compound & case & theory & remark & segregation energy relative to the equivalent site in bulk CuAl2 (negative if bound), most stable site [eV] \\
\hline
Ta on the Cu site at the (112)[1-10] symmetric tilt grain boundary of θ-CuAl2 & areal solute density 1.21 atoms/nm² & DFT (PBEsol) & not checked against measurements; may include another fault beside the boundary; a lower structure may exist & -1.36 \\